{"formula": "trigonal Si3N4", "sg": "No. 164", "xc": "HSE06", "calculated least direct gap [eV]": 5.67, "measured": "Si3N4 (c (cubic), Fd-3m): band gap 4.8 eV"}
{"formula": "La2MnCd2P4", "sg": "P63/mmc", "xc": "HSE06", "calculated least direct gap [eV]": 0.85}
{"formula": "orthorhombic MoB2O6", "sg": "No. 31", "xc": "HSE06", "calculated least direct gap [eV]": 4.37}
{"formula": "tetragonal Y2Ge3N4", "sg": "No. 113", "xc": "HSE06", "calculated least direct gap [eV]": 2.12, "density [g/cm³]": 5.49}